Simulation summary

H-containing In_Si complex near the SiO2/Si(001) interface (model no. 3), located in Si, interface 1 at a distance of 3.4 Å; HSE06 (remark: one site in one model; not checked against measurements); energy gained on binding H from an interstitial site 8.3 Å deep in the Si (positive if bound), with E_F at the Si valence-band maximum: 1.13 eV; BE vs. interstitial H at depth 8.3 Å in Si (E_F at Si midgap, positive = bound): 1.23 eV; binding energy E_b vs. H_i located 8.3 Å into the Si (E_F at the Si CBM, positive = bound): 0.49 eV